{"compound": "LaZrPd₂", "space_group": "P4/mmm, tetragonal", "method": "r²SCAN", "abs(CQ) for Zr [MHz]": 24.8, "highest NQR transition frequency for Zr [MHz]": 7.43, "electric field gradient Vzz at Pd [×10²¹ V/m²]": -7.68, "palladium electric field gradient (EFG) asymmetry parameter": 0.00, "abs(CQ) for Pd [MHz]": 122, "highest NQR transition frequency for Pd [MHz]": 36.7}
{"compound": "TiCoIn", "space_group": "P6̄2m, hexagonal", "method": "r²SCAN", "abs(CQ) for In [MHz]": 176, "highest NQR transition frequency for In [MHz]": 28.8}
{"compound": "CuC₁₀N₂H₈I₂Cl₂", "space_group": "P1̄, triclinic", "method": "r²SCAN+rVV10", "abs(CQ) for Cu [MHz]": 36.3, "highest NQR transition frequency for Cu [MHz]": 18.2, "electric field gradient Vzz at I [×10²¹ V/m²]": 115, "iodine electric field gradient (EFG) asymmetry parameter": 0.07, "abs(CQ) for I [MHz]": 1920, "highest NQR transition frequency for I [MHz]": 576}
{"compound": "K₄BeAs₂", "space_group": "R3̄m, rhombohedral", "method": "r²SCAN+rVV10", "abs(CQ) for As [MHz]": 26.4, "highest NQR transition frequency for As [MHz]": 13.2}